Calculated properties

Formula; Space group; System; Functional; Remark; ΔEf [eV]
rhombohedral Sc2Ru3Co; R-3m; neutral Sc on the Ru site, 24-atom host supercell, chemical potentials taken from the elemental phases; DFT-PBEsol; -; 0.24
Ti3WAl2C2; P3m1; neutral W-on-Al antisite (next to 6 Al and 6 Ti), 32-atom cell, from the pure elements; PET-OMAD-S (machine-learned potential); -; 1.85
tetragonal ordered Hg0.4Zn0.6S0.8Se0.2; I-4m2; neutral Zn on the Hg site, 30-atom host supercell, chemical potentials taken from the elemental phases; PET-OMat-S (machine-learned potential); -; -1.34
Ge8SSe3Te4; Pm; neutral Te-on-Se antisite (site 2 of 3), 32-atom cell, from the pure elements; r2SCAN+rVV10; -; 0.35
tetragonal Cd3Se2Te; I-4m2; neutral O interstitial, 30-atom host supercell, chemical potentials taken from the elemental phases; DFT-r2SCAN; -; 0.08
cubic Ir7Ga; Fm-3m; neutral C interstitial, supercell size: 32 atoms, chemical potential limit: Ga-rich; DFT-r2SCAN; doubtful; 2.54
tetragonal RuPtNi2Al4; P4mm; neutral missing Pt atom, 32-atom host supercell, chemical potentials taken from the elemental phases; optB88-vdW; doubtful: it includes the strain energy of another functional's geometry; 1.42
Hf8C2N3; C2/m; neutral C vacancy, 26-atom cell, from the pure elements; SevenNet-l3i5 (machine-learned potential); -; 1.82
monoclinic YCu6Ga6; C2/m; neutral missing Cu atom (site 2 of 2), 26-atom host supercell, chemical potentials taken from the elemental phases; DFT-PBEsol; -; 0.92
orthorhombic Zn3SSeTe; Imm2; neutral missing S atom, 30-atom host supercell, chemical potentials taken from the elemental phases; DFT-PBEsol; -; 3.68
trigonal ordered KHgAs0.5Sb0.5; P3m1; neutral As on the Sb site, 24-atom host supercell, chemical potentials taken from the elemental phases; DFT-PBEsol; -; -0.07
HfCoNiSi3; R3m; neutral Co interstitial, 24-atom cell, from the pure elements; MS0; doubtful: it includes the strain energy of another functional's geometry; -1.10
orthorhombic Zr4CO; Pnc2; neutral native O interstitial, 24-atom host supercell, chemical potentials taken from the elemental phases; DFT-HSE06; doubtful: it includes the strain energy of another functional's geometry; -5.26
tetragonal Sc8GeAs5; I-4; neutral missing Sc atom (site 2 of 2), 28-atom host supercell, chemical potentials taken from the elemental phases; DFT-HSE06; doubtful: it includes the strain energy of another functional's geometry; 1.25
Zn2CrAl3O8; R-3m; neutral Cr-on-Zn antisite, 28-atom cell, from the pure elements; DFT-PBEsol; -; 1.71
monoclinic Ti8AlC4; C2/m; neutral H interstitial, 26-atom host supercell, chemical potentials taken from the elemental phases; r2SCAN+D3(BJ); doubtful: it includes the strain energy of another functional's geometry; -0.63
V7Al; Cmmm; neutral V vacancy (next to 2 Al and 6 V), 32-atom cell, Al-rich; PET-OMat-S (machine-learned potential); -; 2.46
tetragonal TaVMn2Ir2Al2; P-4m2; neutral Mn on the Ta site, 32-atom host supercell, chemical potentials taken from the elemental phases; PET-OMat-S (machine-learned potential); -; 0.81
orthorhombic Al2BAs3; Imm2; neutral missing As atom (next to 1 B), 30-atom host supercell, chemical potentials taken from the elemental phases; DFT (LDA); doubtful: it includes the strain energy of another functional's geometry; 3.51
Ga3Al4P2As5; R3m; neutral Ga interstitial, 56-atom cell, from the pure elements; DFT-r2SCAN; doubtful; 3.46
tetragonal Sc2Rh5P2; P4/mmm; neutral native Sc interstitial, 36-atom host supercell, chemical potentials taken from the elemental phases; r2SCAN+SOC; doubtful: it includes the strain energy of another functional's geometry; 3.62
orthorhombic WMo2VSe8; Pmm2; neutral W on the Se site (next to 2 Mo and 1 V), 24-atom host supercell, chemical potentials taken from the elemental phases; rVV10; -; 3.86
tetragonal Rb3Mn2Br7; I4/mmm; neutral missing Rb atom (12-fold site), 24-atom host supercell, chemical potentials taken from the elemental phases; DFT-r2SCAN; not the ground state; 4.32
tetragonal NiIn2Te4; I-4; neutral missing In atom (site 2 of 2), 35-atom host supercell, chemical potentials taken from the elemental phases; AM05; doubtful: it includes the strain energy of another functional's geometry; 1.45
monoclinic Mg3Zn4O7; C2/m; neutral missing Zn atom (site 1 of 2), 42-atom host supercell, chemical potentials taken from the elemental phases; DFT-PBEsol; -; 4.58
Ga8P5Sb3; R3; neutral Ga vacancy (next to 2 P and 2 Sb), 32-atom cell, from the pure elements; TM; doubtful: it includes the strain energy of another functional's geometry; 1.77
Ga2PbBr6; R3; neutral Br vacancy (site 2 of 2), 36-atom cell, from the pure elements; r2SCAN+rVV10; -; 2.98
SrAuAs; P-6m2; neutral O interstitial, 36-atom cell, from the pure elements; DFT-HSE06; doubtful: it includes the strain energy of another functional's geometry; -2.01
tetragonal CrCo2Zn2; I4/mmm; neutral Cr on the Zn site, 25-atom host supercell, chemical potentials taken from the elemental phases; DFT-PBEsol; -; 1.03
cubic WIr7; Fm-3m; neutral W on the Ir site (next to 12 Ir), supercell size: 32 atoms, chemical potential limit: W-rich; vdW-DF-C09; doubtful: it includes the strain energy of another functional's geometry; -1.23
tetragonal Hf3Si; I4/mmm; neutral missing Hf atom (site 2 of 2), supercell size: 36 atoms, chemical potential limit: Hf-rich; DFT (LDA); doubtful: it includes the strain energy of another functional's geometry; 1.56
rhombohedral Na2LiTlCl6; R3; neutral Li on the Tl site, 40-atom host supercell, chemical potentials taken from the elemental phases; SevenNet-0 (machine-learned potential); -; 0.44